First-principles data

Cd<sub>2</sub>PbSn<sub>2</sub>Te<sub>5</sub> (Cm) was studied in DFT-PBEsol, where its formation enthalpy equals -0.29 eV atom⁻¹.
Within DFT-PBEsol, EuIrSn<sub>2</sub> (Cmcm) is found to have a V/N of 22.3 Å3/atom.